1. FeNi₆Ge (P4/mmm), neutral missing Ge atom, 32-atom simulation cell: PBEsol density of states within about 0.4 eV of the Fermi level 0.880 states/eV per atom, spin polarisation near the Fermi level -34.79 %, net spin moment of the cell 22.3 μB, largest spin moment on one atom 2.867 μB
2. TaCrGaC (P6̄m2), neutral missing Cr atom, 32-atom simulation cell: GAM density of states within about 0.4 eV of the Fermi level 0.490 states/eV per atom, spin polarisation near the Fermi level 20.52 %, net spin moment of the cell 10.36 μB, largest spin moment on one atom 2.015 μB
3. 2H-TaS₂ (P6₃/mmc), Sn atom occupying a S lattice site, 2.78% Sn substitution: optPBE-vdW (remark: doubtful: the cells may differ in a second way, such as a distortion that only some of them made, so their differences needn't come from the stated change) density of states within about 0.4 eV of the Fermi level 0.519 states/eV per atom
4. Ta2Mo2Se7Te (Pm): HISS density of states within about 0.4 eV of the Fermi level 0.368 states/eV per atom